First-principles data

1. coherent periodic TiO₂/SnO₂ multilayer in the anatase structure with (100)-oriented layers, 2 and 1 cation planes in turn, stress-free, space group Imma: r2SCAN+rVV10 (remark: not checked against measurements) effective coordination number (ECoN) of Sn 5.9, largest tin shift from the ideal position 0.05 Å, largest oxygen shift from the ideal position 0.08 Å
2. monoclinic (P21/c) ZrO2 with Sn on 6.25% of the cation sites, clamped to the polar phase's (111) plane at +2% biaxial strain, in its own lowest orientation, one quasi-random Zr30Sn2O64 cell: r2SCAN+rVV10 Sn effective coordination number 6.6, mean bond length around Sn 2.117 Å, Zr effective coordination number 6.7, mean bond length around Zr 2.141 Å, O effective coordination number 3.4, mean bond length around O 2.136 Å